Simulation summary

RPBE on r2SCAN geometries gives one impact of a neutral 15 eV He atom on W(100) without adsorbates (incident along the normal, on a line that passes 1.16 Å from W at the top and 1.63 Å from W at the top, slab at 0 K) (remark: not checked against measurements; one trajectory, not a mean; too near zero to tell its sign) a permanent energy change of the relaxed substrate and any sputtered or scattered species at rest, referenced to the unbombarded substrate and free projectile of 0.01 eV.
binary-encounter-Bethe (BEB) theory on Hartree-Fock orbitals with an ωB97M-V threshold predicts that gaseous NCl (name: nitrogen monochloride) (remark: not checked against measurements) has a total electron impact ionisation cross-section at 12 eV of 0.0845 Å², a total electron impact ionisation cross-section at 15 eV of 0.443 Å², a total electron impact ionisation cross-section at 20 eV of 1.39 Å², a total electron impact ionisation cross-section at 30 eV of 2.87 Å², a total electron impact ionisation cross-section at 50 eV of 4.18 Å² and a total electron impact ionisation cross-section at 70 eV of 4.52 Å².
optB88-vdW//rev-vdW-DF2 predicts that the decomposition of SiH4* to SiH3* + H* over silicon-terminated C54 TiSi2(111) with additional preadsorbed silicon (8.8 atoms/nm²) (1.36 nm² of surface per periodic cell) (remark: the same calculation in rev-vdW-DF2 missed its lab check on clean surfaces' barriers; the clean surface's value is doubtful; it binds differently on the clean surface) has a ΔΔE_TS (covered − clean, each vs. gas phase) of 1.03 eV.
r2SCAN meta-GGA predicts that O vacancy in the vicinity of the a-SiO2/a-Al2O3 interface (3-coordinated site (all Al) in amorphous Al2O3, 4.4 Å away from interface 1) (remark: one site in one model; not converged with the cell's size; a lower structure may be missing; the same calculation in HSE06 missed its lab check) has a thermodynamic transition level ε(+2/0) relative to the valence band maximum of amorphous Al2O3 of 2.79 eV.
r2SCAN+rVV10 predicts that tetragonal (P42/nmc) ZrO2 (clamped to the polar phase's (011) plane at +1% biaxial strain, in its own lowest orientation) (remark: not checked against measurements) has a direction-averaged optical permittivity of 5.05.
DD-r2SCAN gives Li incorporated on the Hf sublattice in monoclinic HfO2 (P2_1/c) (total magnetization (μB): 3 for q = +2, 2 for q = +1) (remark: the same atoms are lower as another defect; the spin is unsure; such values missed their lab check) an E_em for electron capture at q = +2 (vertical, if radiative) of 4.49 eV.
harmonic transition-state theory on r2SCAN+rVV10//rev-vdW-DF2 gives loss of one N atom from adsorbed CCN to the surface, forming C2* and N*, on Si-terminated NiSi2(111) (remark: the same calculation in rev-vdW-DF2 missed its lab check on barriers; the surface itself rearranges; a much lower path may exist) a decadic logarithm of the forward rate coefficient in s⁻¹ at 200 °C of -11.4, a decadic logarithm of the forward rate coefficient in s⁻¹ at 300 °C of -7.1, a decadic logarithm of the forward rate coefficient in s⁻¹ at 400 °C of -4.2 and a log10 of the backward rate constant in site⁻¹ s⁻¹ at 300 °C and unit coverages of 6.0.
r2SCAN + defect scattering theory gives substitutional Zr in Al (Fm-3m) a dρ_0/dc (c → 0) of 6.67 μΩ cm per at.%.
r2SCAN+rVV10 gives perovskite SrTiO3 with 1 Sc for Ti and 1 interstitial H in 4 formula units (lowest arrangement found, stress-free, space group P1) (remark: not checked against measurements) a normalised weight w_O at the valence band edge of 0.96 and a relative contribution of Ti orbitals to the CB edge of 0.95.
RPBE//rev-vdW-DF2 gives the elementary step N2H4* + * → NH2NH* + H* on Ir(211) (remark: not checked against measurements) a reaction energy at infinite separation of the adsorbed species of -0.38 eV.
LAK on r2SCAN geometries predicts that an O atom (bonded to 1 In, 1 Ga and 1 Zn at 1.80 to 2.11 Å) in amorphous InGaZnO4 of low density (4.75 g/cm³) (defect-free, quenched sample 8) (remark: such values missed their lab check; a learned potential made the glass) has a nuclear quadrupole coupling constant C_Q of ¹⁷O of 3.88 MHz.
r2SCAN (VASP) predicts that Si_Al at the ISF on the (111) plane in AlP (F-43m) (q = +1) has a QTAIM charge of Si in the site adjacent to the fault plane of 1.9 e, a d_min(Si–P) at the site closest to the fault plane of 2.285 Å, a distance of the Si atom from its nominal position when occupying the site nearest the fault plane of 0.00 Å, a Bader charge of Si far from the fault of 1.9 e, a d_min(Si–P) far from the fault of 2.286 Å and an off-site shift Δr(Si) at a site remote from the fault of 0.00 Å.